Simulation summary

compound; symmetry; case; theory; remark; result
wurtzite AlN; P63mc; Re on Al's site, charge -1, spin 5/2, about C3v symmetry, nucleus: Re with 4 N at 2.09 to 2.15 Å, part of the defect and with the most spin; PBEsol on HSE06 geometries; "transition-metal guests' couplings missed their lab check; the orbital term is left out, and may be large"; anisotropic ¹⁸⁷Re hyperfine constant b (A∥ = a + 2b) -2.78 MHz
In diffusion along the Σ11 [1-10] symmetric tilt boundary with a (113) boundary plane in fcc Ir; -; -; RPBE; the same calculation in r2SCAN missed its lab check; "activation energy for migration of the In–vacancy pair on Ir sites along [1-10] 2.03 eV; activation energy for migration of the In–vacancy pair on Ir sites along [33-2] 2.87 eV"
single Mn adatom on the Pd(111) surface; -; -; transition-state theory on r²SCAN+rVV10 with PBEsol's prefactor; "this method missed its lab check on barriers; the slab's magnetism may be an artefact"; "per-path rate constant for hopping in the lowest-barrier direction at 25 °C 2.5e+10 s⁻¹; per-path rate constant for hopping in the lowest-barrier direction at 100 °C 6.2e+10 s⁻¹"
amorphous HfO2 with 6.7 OH per nm²; -; N atom (bonded to 2 C and Si, and to Hf of the surface) of intact adsorbed SiH3(NMe2), coverage 0.84 per nm²; HSE06 ΔSCF on r²SCAN+rVV10 geometries; "its lab check passed, but had no case like this; one small patch, and a learned potential made the glass"; binding energy Eb of the nitrogen 1s level with respect to the vacuum level of the surface without adsorbates (calibrated to one measured line) 403.96 eV